Relaxed structures from a DFT study of Hf on Si's site at the 90° Shockley partial in Si (Fd-3m)

They can include metastable forms and reference structures, such as a clean host or a free molecule. Learned potentials proposed many of the starting structures, and made any amorphous part.

The defect in the dipole's cell (HfSi575), relaxed in r2SCAN:
576
Lattice="18.8602 -18.9094 0.0129 21.0645 18.9094 -0.0214 0 0 15.3992" pbc="T T T"
Si 19.632 -16.152 0.01
Si 21.82 -15.346 0.014
Si 21.733 -12.988 0.01
Si 17.268 -12.223 0.008
Si 23.919 -12.157 0.011
Si 10.541 -9.861 0.012
Si 17.25 -9.852 0.008
Si 23.901 -9.814 0.009
Si 19.48 -9.06 0.009
Si 19.523 -6.697 0.011
Si 26.139 -6.688 0.006
Si 8.259 -5.879 0.006
Si 15.071 -5.9 0.004
Si 21.754 -5.902 0.01
Si 28.353 -5.921 0.03
Si 34.858 -3.713 0.023
Si 28.414 -3.572 0.04
Si 15.173 -3.533 0.004
Si 21.87 -3.542 0.011
Si 3.682 -2.753 0.015
Si 17.448 -2.76 0.006
Si 24.109 -2.745 0.005
Si 17.745 -0.41 0.015
Si 1.081 0.396 0.022
Si 19.986 0.392 -0.001
Si 20.256 2.742 0.008
Si 7.334 2.793 -0.001
Si 13.74 2.892 0.018
Si 22.503 3.543 0.008
Si 29.278 3.477 0.033
Si 15.95 3.6 0.009
Si 16.011 5.935 0.012
Si 22.61 5.902 0.005
Si 29.326 5.86 0.034
Si 31.578 6.644 0.006
Si 18.225 6.697 0.005
Si 24.851 6.686 0.007
Si 18.251 9.041 0.008
Si 11.64 9.061 -0.005
Si 24.887 9.052 0.001
Si 13.847 9.819 0.029
Si 20.455 9.843 -0.002
Si 27.119 9.843 0.011
Si 20.426 12.198 -0.004
Si 27.1 12.216 -0.003
Si 16.042 12.877 0.006
Si 22.632 12.995 -0.008
Si 22.541 15.353 -0.011
Si 18.122 16.119 -0.015
Si 3.348 -0.395 0.075
Si 7.629 0.43 0.068
Si 13.828 12.152 0.064
Si 30.632 -2.848 0.175
Si 13.349 0.61 0.265
Si 31.121 -0.645 0.884
Si 11.135 0.616 1.255
Si 33.354 -0.646 1.724
Si 11.724 -3.424 1.803
Si 10.572 2.867 1.759
Si 16.29 -16.163 1.921
Si 18.497 -15.352 1.926
Si 18.409 -12.995 1.93
Si 25.019 -12.956 1.922
Si 13.882 -12.269 1.93
Si 20.619 -12.201 1.932
Si 13.887 -9.872 1.923
Si 20.593 -9.844 1.931
Si 27.185 -9.817 1.91
Si 16.128 -9.07 1.935
Si 29.403 -9.095 1.931
Si 9.425 -9.037 1.94
Si 22.803 -9.042 1.935
Si 29.404 -6.775 1.941
Si 16.169 -6.691 1.938
Si 22.839 -6.691 1.935
Si 9.436 -6.633 1.926
Si 18.417 -5.911 1.937
Si 25.055 -5.906 1.931
Si 11.689 -5.824 1.866
Si 25.153 -3.554 1.934
Si 4.835 -3.527 1.944
Si 18.527 -3.547 1.941
Si 33.764 -2.941 1.936
Si 20.781 -2.755 1.932
Si 14.062 -2.703 1.908
Si 21.056 -0.404 1.917
Si 27.608 -0.424 1.913
Si 23.328 0.39 1.872
Si 37.698 0.39 1.901
Si 23.61 2.741 1.923
Si 4.069 2.764 1.928
Si 16.963 2.75 1.939
Si 32.693 3.359 1.926
Si 19.19 3.537 1.935
Si 25.895 3.501 1.922
Si 6.221 3.611 1.902
Si 12.706 3.728 1.923
Si 32.704 5.786 1.911
Si 19.295 5.891 1.931
Si 25.973 5.878 1.924
Si 12.729 6.035 1.933
Si 14.945 6.733 1.938
Si 21.516 6.694 1.929
Si 8.337 6.77 1.863
Si 21.554 9.054 1.926
Si 28.255 9.051 1.938
Si 17.159 9.819 1.938
Si 23.776 9.85 1.924
Si 17.133 12.154 1.945
Si 23.756 12.214 1.921
Si 19.314 12.98 1.921
Si 25.977 13.017 1.922
Si 19.222 15.333 1.916
Si 21.404 16.141 1.912
Si 21.077 18.498 1.914
Si 31.6 -6.024 2.034
Si 27.371 -2.782 1.967
Si 7.06 -2.702 1.953
Si 14.533 -0.375 2.01
Si 4.478 0.418 1.994
Si 16.752 0.396 1.963
Si 30.342 2.634 2.017
Si 28.226 6.66 1.966
Si 14.951 9.06 1.951
Si 31.583 -3.7 2.11
Si 6.792 -0.335 2.103
Si 29.779 0.343 2.449
Si 11.236 -0.342 3.462
Si 34.282 0.326 3.699
Si 9.463 3.686 3.694
Si 26.088 -9.067 3.842
Si 12.774 -9.035 3.841
Si 12.795 -6.634 3.82
Si 10.663 -2.648 3.752
Si 24.293 -0.403 3.839
Si 36.583 -0.428 3.788
Si 1.097 0.405 3.835
Si 26.509 0.369 3.805
Si 33.976 2.69 3.817
Si 13.68 2.78 3.829
Si 22.514 3.539 3.848
Si 36.196 3.526 3.823
Si 22.621 5.903 3.848
Si 9.445 6.011 3.765
Si 31.598 6.63 3.849
Si 24.864 6.691 3.845
Si 24.905 9.067 3.843
Si 20.443 9.833 3.85
Si 20.417 12.19 3.846
Si 27.144 12.266 3.843
Si 22.621 12.987 3.842
Si 22.525 15.343 3.837
Si 18.116 16.135 3.839
Si 19.628 -16.148 3.856
Si 21.818 -15.342 3.861
Si 15.055 -13.017 3.85
Si 21.726 -12.991 3.858
Si 17.279 -12.218 3.855
Si 23.919 -12.193 3.856
Si 10.544 -9.873 3.856
Si 17.259 -9.852 3.855
Si 23.888 -9.849 3.856
Si 19.485 -9.063 3.857
Si 19.524 -6.702 3.857
Si 26.097 -6.738 3.856
Si 28.312 -6.034 3.863
Si 15.058 -5.874 3.862
Si 21.75 -5.906 3.859
Si 8.323 -5.799 3.86
Si 28.335 -3.726 3.879
Si 21.858 -3.551 3.856
Si 34.831 -3.634 3.889
Si 15.134 -3.496 3.869
Si 8.314 -3.384 3.85
Si 3.657 -2.758 3.858
Si 24.084 -2.759 3.856
Si 17.43 -2.748 3.868
Si 3.332 -0.4 3.861
Si 17.729 -0.398 3.924
Si 13.433 0.422 3.903
Si 20.002 0.388 3.877
Si 20.268 2.74 3.856
Si 26.972 2.703 3.878
Si 7.289 2.896 3.854
Si 15.896 3.548 3.858
Si 29.34 5.836 3.909
Si 15.987 5.899 3.862
Si 18.206 6.672 3.856
Si 11.638 6.773 3.855
Si 18.241 9.018 3.856
Si 11.636 9.092 3.864
Si 13.856 9.809 3.886
Si 27.141 9.878 3.852
Si 13.845 12.13 3.923
Si 16.027 12.934 3.869
Si 30.468 -2.861 4.046
Si 29.305 3.439 3.968
Si 7.705 0.607 4.118
Si 29.876 -0.623 4.621
Si 9.907 0.609 5.121
Si 27.667 -0.614 5.573
Si 10.44 2.854 5.627
Si 11.715 -3.435 5.736
Si 33.413 -0.442 5.718
Si 37.71 0.392 5.699
Si 8.351 6.751 5.716
Si 21.112 18.509 5.738
Si 16.291 -16.161 5.775
Si 18.497 -15.358 5.784
Si 18.406 -12.999 5.784
Si 25.017 -12.941 5.795
Si 13.933 -12.209 5.776
Si 20.615 -12.208 5.786
Si 20.585 -9.853 5.785
Si 13.913 -9.833 5.765
Si 27.192 -9.825 5.764
Si 22.793 -9.06 5.782
Si 29.399 -9.063 5.8
Si 9.427 -9.046 5.783
Si 16.149 -9.05 5.778
Si 16.184 -6.683 5.777
Si 22.819 -6.715 5.786
Si 29.399 -6.74 5.812
Si 9.436 -6.644 5.78
Si 18.43 -5.908 5.782
Si 25.029 -5.945 5.783
Si 11.684 -5.832 5.759
Si 25.09 -3.611 5.79
Si 4.82 -3.538 5.772
Si 18.54 -3.549 5.783
Si 27.297 -2.901 5.788
Si 20.792 -2.754 5.786
Si 33.709 -2.807 5.784
Si 7.031 -2.703 5.766
Si 14.024 -2.699 5.818
Si 21.069 -0.405 5.799
Si 4.319 0.412 5.812
Si 16.595 0.4 5.849
Si 23.306 0.402 5.788
Si 16.948 2.743 5.785
Si 4.068 2.775 5.776
Si 23.592 2.753 5.782
Si 19.182 3.526 5.776
Si 25.862 3.533 5.779
Si 32.848 3.505 5.775
Si 6.226 3.633 5.797
Si 12.653 3.583 5.756
Si 12.698 5.928 5.766
Si 19.292 5.882 5.776
Si 25.963 5.9 5.777
Si 32.777 5.879 5.768
Si 14.912 6.689 5.788
Si 21.514 6.686 5.771
Si 28.216 6.68 5.8
Si 14.936 9.027 5.806
Si 21.553 9.046 5.77
Si 28.251 9.064 5.779
Si 17.146 9.799 5.778
Si 23.775 9.841 5.766
Si 17.129 12.139 5.774
Si 23.752 12.204 5.762
Si 19.31 12.979 5.769
Si 25.968 13.011 5.761
Si 19.225 15.336 5.763
Si 21.409 16.145 5.762
Si 31.605 -6.002 5.854
Si 31.58 -3.678 5.915
Si 6.528 -0.369 5.876
Si 14.27 -0.338 5.948
Si 30.623 2.684 5.873
Si 31.237 0.38 6.209
Si 9.813 -0.371 7.306
Si 10.413 -2.678 7.593
Si 36.734 -0.419 7.649
Si 26.773 0.339 7.582
Si 34.524 0.362 7.598
Si 9.458 3.678 7.587
Si 9.436 6.001 7.643
Si 19.631 -16.149 7.712
Si 21.82 -15.345 7.715
Si 15.064 -13 7.707
Si 21.732 -12.988 7.712
Si 17.286 -12.204 7.712
Si 23.918 -12.157 7.712
Si 10.547 -9.863 7.71
Si 17.261 -9.838 7.71
Si 23.899 -9.816 7.71
Si 12.783 -9.053 7.692
Si 19.487 -9.052 7.711
Si 26.107 -9.032 7.69
Si 12.817 -6.667 7.672
Si 19.524 -6.692 7.714
Si 26.134 -6.692 7.708
Si 8.26 -5.877 7.703
Si 15.074 -5.898 7.704
Si 21.753 -5.901 7.714
Si 28.348 -5.924 7.734
Si 34.82 -3.651 7.677
Si 28.397 -3.577 7.747
Si 8.189 -3.504 7.694
Si 15.175 -3.532 7.705
Si 21.863 -3.542 7.718
Si 3.685 -2.751 7.714
Si 17.45 -2.76 7.709
Si 24.099 -2.75 7.716
Si 17.747 -0.411 7.72
Si 24.456 -0.406 7.66
Si 1.095 0.4 7.719
Si 19.988 0.39 7.707
Si 20.251 2.74 7.705
Si 27.011 2.703 7.664
Si 34.005 2.697 7.705
Si 7.332 2.794 7.698
Si 13.739 2.891 7.717
Si 29.318 3.448 7.721
Si 22.493 3.544 7.7
Si 36.213 3.543 7.694
Si 15.949 3.598 7.709
Si 29.348 5.846 7.706
Si 16.011 5.932 7.712
Si 22.607 5.903 7.7
Si 31.601 6.643 7.692
Si 11.641 6.742 7.686
Si 18.225 6.691 7.7
Si 24.846 6.69 7.697
Si 18.254 9.033 7.698
Si 11.641 9.065 7.697
Si 24.885 9.056 7.695
Si 13.848 9.823 7.73
Si 20.456 9.842 7.695
Si 27.114 9.86 7.693
Si 20.429 12.197 7.691
Si 27.098 12.227 7.688
Si 16.028 12.924 7.685
Si 22.634 12.995 7.689
Si 22.545 15.353 7.685
Si 18.112 16.126 7.683
Si 3.356 -0.393 7.773
Si 7.628 0.432 7.767
Si 13.829 12.157 7.767
Si 30.612 -2.843 7.881
Si 13.35 0.608 7.964
Si 31.15 -0.594 8.392
Si 11.134 0.616 8.954
Si 33.365 -0.634 9.357
Si 11.724 -3.422 9.503
Si 10.572 2.866 9.458
Si 16.309 -16.155 9.632
Si 18.511 -15.346 9.639
Si 18.415 -12.99 9.635
Si 25.021 -12.954 9.623
Si 13.887 -12.258 9.63
Si 20.624 -12.196 9.635
Si 13.89 -9.864 9.625
Si 20.598 -9.84 9.633
Si 27.188 -9.812 9.612
Si 16.131 -9.064 9.637
Si 29.405 -9.087 9.634
Si 9.426 -9.032 9.633
Si 22.807 -9.037 9.637
Si 29.408 -6.765 9.646
Si 16.171 -6.688 9.641
Si 22.844 -6.687 9.638
Si 9.436 -6.63 9.624
Si 18.419 -5.908 9.64
Si 25.061 -5.899 9.635
Si 11.689 -5.821 9.565
Si 4.836 -3.528 9.643
Si 18.528 -3.545 9.645
Si 25.163 -3.547 9.641
Si 33.762 -2.927 9.621
Si 20.782 -2.753 9.64
Si 14.062 -2.703 9.609
Si 21.064 -0.402 9.628
Si 27.65 -0.414 9.615
Si 23.34 0.391 9.59
Si 37.733 0.397 9.589
Si 23.599 2.745 9.61
Si 4.07 2.764 9.63
Si 16.963 2.75 9.639
Si 32.71 3.377 9.619
Si 19.189 3.537 9.635
Si 25.875 3.51 9.593
Si 6.221 3.613 9.603
Si 12.706 3.727 9.622
Si 32.713 5.796 9.614
Si 19.295 5.891 9.629
Si 25.968 5.887 9.609
Si 12.73 6.034 9.633
Si 14.945 6.732 9.637
Si 21.516 6.695 9.626
Si 28.214 6.696 9.612
Si 8.339 6.774 9.564
Si 14.952 9.059 9.648
Si 21.554 9.054 9.624
Si 28.248 9.076 9.61
Si 17.161 9.814 9.619
Si 23.776 9.851 9.621
Si 17.136 12.148 9.605
Si 23.757 12.214 9.618
Si 19.317 12.977 9.616
Si 25.978 13.017 9.62
Si 19.226 15.328 9.602
Si 21.407 16.14 9.606
Si 21.098 18.499 9.61
Si 31.6 -6.001 9.73
Si 27.382 -2.77 9.678
Si 7.06 -2.702 9.652
Si 14.532 -0.375 9.711
Si 4.48 0.419 9.696
Si 16.751 0.396 9.665
Si 30.356 2.662 9.699
Si 31.579 -3.674 9.822
Si 6.793 -0.335 9.803
Si 29.842 0.355 10.071
Si 11.234 -0.341 11.162
Si 36.598 -0.432 11.45
Si 34.291 0.283 11.362
Si 9.463 3.685 11.394
Si 12.771 -9.03 11.54
Si 26.099 -9.047 11.544
Si 12.794 -6.63 11.521
Si 34.87 -3.703 11.527
Si 10.662 -2.648 11.451
Si 24.35 -0.395 11.547
Si 1.102 0.404 11.539
Si 26.587 0.378 11.525
Si 26.932 2.731 11.547
Si 33.948 2.658 11.523
Si 13.681 2.78 11.528
Si 22.515 3.541 11.545
Si 36.178 3.511 11.528
Si 29.2 3.572 11.534
Si 22.621 5.904 11.546
Si 9.445 6.009 11.465
Si 31.582 6.642 11.534
Si 24.864 6.693 11.539
Si 18.241 9.022 11.548
Si 24.904 9.068 11.541
Si 20.445 9.831 11.549
Si 27.142 9.874 11.546
Si 20.418 12.187 11.543
Si 27.144 12.263 11.542
Si 16.044 12.884 11.538
Si 22.622 12.985 11.541
Si 22.524 15.341 11.534
Si 18.128 16.128 11.525
Si 19.64 -16.146 11.561
Si 21.826 -15.338 11.566
Si 15.044 -13.027 11.55
Si 21.732 -12.986 11.56
Si 17.272 -12.223 11.557
Si 23.925 -12.184 11.557
Si 10.542 -9.863 11.556
Si 17.257 -9.855 11.556
Si 23.899 -9.837 11.557
Si 19.485 -9.062 11.558
Si 19.528 -6.701 11.559
Si 26.121 -6.713 11.558
Si 28.336 -5.989 11.566
Si 15.056 -5.872 11.563
Si 21.755 -5.901 11.561
Si 8.322 -5.799 11.559
Si 28.405 -3.668 11.583
Si 15.133 -3.495 11.57
Si 21.869 -3.545 11.561
Si 8.313 -3.385 11.55
Si 3.657 -2.762 11.559
Si 17.428 -2.746 11.57
Si 24.1 -2.747 11.561
Si 3.335 -0.402 11.565
Si 17.729 -0.397 11.626
Si 13.431 0.423 11.602
Si 20.002 0.391 11.58
Si 20.268 2.743 11.557
Si 7.289 2.895 11.554
Si 15.898 3.548 11.559
Si 15.989 5.9 11.561
Si 29.302 5.923 11.556
Si 18.207 6.675 11.553
Si 11.638 6.771 11.554
Si 11.636 9.09 11.562
Si 13.854 9.811 11.581
Si 13.842 12.133 11.616
Si 30.525 -2.739 11.745
Si 7.703 0.606 11.82
Si 30.202 -0.401 12.339
Si 9.906 0.608 12.822
Si 33.548 -0.745 13.315
Si 27.867 -0.533 13.266
Si 10.44 2.852 13.327
Si 11.713 -3.434 13.437
Si 37.698 0.381 13.383
Si 30.339 2.8 13.415
Si 32.724 3.487 13.429
Si 8.352 6.751 13.415
Si 21.105 18.505 13.437
Si 16.289 -16.172 13.463
Si 18.497 -15.359 13.485
Si 18.405 -13.001 13.483
Si 25.018 -12.941 13.495
Si 13.904 -12.233 13.472
Si 20.616 -12.204 13.485
Si 13.898 -9.847 13.463
Si 20.591 -9.847 13.485
Si 27.193 -9.826 13.462
Si 16.138 -9.061 13.477
Si 29.398 -9.065 13.497
Si 9.422 -9.043 13.483
Si 22.802 -9.047 13.481
Si 16.179 -6.69 13.476
Si 22.839 -6.697 13.485
Si 29.4 -6.744 13.507
Si 9.433 -6.642 13.481
Si 18.426 -5.911 13.482
Si 25.054 -5.911 13.481
Si 11.682 -5.832 13.46
Si 18.54 -3.551 13.482
Si 25.148 -3.567 13.486
Si 4.819 -3.545 13.475
Si 33.798 -3.021 13.472
Si 20.793 -2.754 13.484
Si 27.367 -2.82 13.479
Si 7.029 -2.705 13.467
Si 14.022 -2.698 13.518
Si 21.079 -0.404 13.495
Si 4.318 0.411 13.517
Si 16.592 0.403 13.548
Si 23.321 0.402 13.481
Si 16.951 2.745 13.486
Si 4.073 2.775 13.478
Si 23.59 2.755 13.481
Si 19.186 3.532 13.478
Si 25.855 3.541 13.477
Si 6.23 3.633 13.498
Si 12.654 3.582 13.455
Si 12.698 5.926 13.464
Si 19.293 5.889 13.478
Si 25.956 5.906 13.476
Si 32.727 5.871 13.473
Si 14.912 6.69 13.487
Si 21.518 6.686 13.473
Si 28.207 6.687 13.503
Si 14.935 9.028 13.502
Si 21.554 9.046 13.472
Si 28.246 9.067 13.483
Si 17.149 9.792 13.477
Si 23.777 9.838 13.469
Si 17.134 12.129 13.471
Si 23.751 12.202 13.464
Si 19.312 12.974 13.468
Si 25.97 13.001 13.465
Si 19.226 15.331 13.457
Si 21.409 16.142 13.461
Si 31.6 -6 13.551
Si 31.591 -3.675 13.593
Si 6.526 -0.371 13.579
Si 14.268 -0.336 13.648
Hf 31.769 0.826 14.209
Si 9.814 -0.372 15.007
Si 10.411 -2.68 15.294
Si 36.723 -0.424 15.34
Si 26.807 0.344 15.251
Si 34.481 0.275 15.284
Si 9.459 3.677 15.286
Si 9.436 6 15.342
Si 15.037 -13.027 15.399
Si 12.779 -9.057 15.392
Si 26.109 -9.03 15.387
Si 12.815 -6.669 15.371
Si 8.187 -3.506 15.394
Si 24.477 -0.402 15.351
Si 26.992 2.71 15.373
Si 33.937 2.652 15.376
Si 36.179 3.506 15.365
Si 11.641 6.739 15.384
